Computed values

compound  space group  system  functional  substitutional energy [eV]
Si2CGe  P3m1  N_{C} (site 3 of 4), on 1 of 12 sublattice sites  r²SCAN  -0.39